{"compound": "monoclinic AgAl3", "space_group": "C2/m", "method": "PET-OMat-S (machine-learned potential)", "energy of formation [eV/atom]": 0.0}